{"compound": "cubic boron nitride", "system": "B-site Si adjacent to interstitial H (Si_B–Hᵢ), charge +1, spin 1/2, about C3v symmetry, nucleus: N with 4 B at 1.57 Å, 3.16 Å from the atom with the most spin, mean of 3 alike", "method": "DD-PBE0 on HSE06 geometries", "remark": "this charge is never the stable one", "a_iso(¹⁴N) [MHz]": 4.59, "axial part b of the ¹⁴N hyperfine interaction (A∥ = a_iso + 2b) [MHz]": 0.18, "¹⁴N nuclear quadrupole coupling constant [MHz]": 0.24, "net spin within the atom's Voronoi cell [electrons]": 0.002}
{"compound": "Pca2₁ HfO₂ with 6.25% Er on cation sites, compensated by vacancies on 1.56% of O sites", "system": "Hf₃₀Er₂O₆₃ SQS (one configuration), (001) film strained biaxially by 0%, collective polarization reversal, anions crossing the cation planes, Pbcm-mediated", "method": "LDA", "remark": "not checked against measurements", "polarization reversal barrier [meV per formula unit]": 165.5, "E_reversed − E_initial (dopants fixed in place) [meV per formula unit]": 2.6, "P_s = ΔP/2 along the c axis [μC/cm2]": 66.9}